According to vdW-DF3-opt1, monoclinic TcSrO3 [C2/m] has a computed smallest direct gap of 0.412 eV.
According to DFT-PBEsol, the (0 0 1) surface plane of monoclinic Sn3InAg [C2/m] (17.4-Å-thick slab) has a work function of 4.1 eV.